| Formula | Symmetry | Functional | ΔH_f [eV atom⁻¹] |
|---|---|---|---|
| ordered SrSe0.25Te0.75 | Cmmm, No. 65 | DFT-r2SCAN | -2.11 |
| ordered Hg0.4Zn0.6S0.8Te0.2 | R3m, No. 160 | DFT-r2SCAN | -0.56 |